Compound  Space group  Case  Functional  Volume [Å3/atom]
VWO₅  I4mm  P = 9 GPa  MACE-MPA-0 (machine-learned potential)  16.1